[r²SCAN] Pd₆Ca₅Si₆ (Im3̄m): plasma frequency = 3.80 eV, rms Fermi velocity = 5.79 ×10⁵ m/s, resistivity times mean free path = 21.2 ×10⁻¹⁶ Ω m²
[r²SCAN] Cu₅Ni₅Y₂ (Pmmm): plasma frequency = 3.97 eV, rms Fermi velocity = 4.79 ×10⁵ m/s, resistivity times mean free path = 15.8 ×10⁻¹⁶ Ω m², lowest plasma frequency = 3.83 eV, highest plasma frequency = 4.08 eV, resistivity times mean free path along best axis = 15.3 ×10⁻¹⁶ Ω m²
[r²SCAN] Sc3Ru3SiP2 (P-62m): plasma frequency = 3.93 eV, rms Fermi velocity = 5.78 ×10⁵ m/s, resistivity times mean free path = 19.4 ×10⁻¹⁶ Ω m², lowest plasma frequency = 1.23 eV, highest plasma frequency = 6.58 eV, resistivity times mean free path along best axis = 7.20 ×10⁻¹⁶ Ω m²
[r²SCAN] PtRh₂Ti (P4/mmm): plasma frequency = 5.52 eV, rms Fermi velocity = 5.65 ×10⁵ m/s, resistivity times mean free path = 9.52 ×10⁻¹⁶ Ω m², lowest plasma frequency = 5.44 eV, highest plasma frequency = 5.56 eV, resistivity times mean free path along best axis = 9.27 ×10⁻¹⁶ Ω m²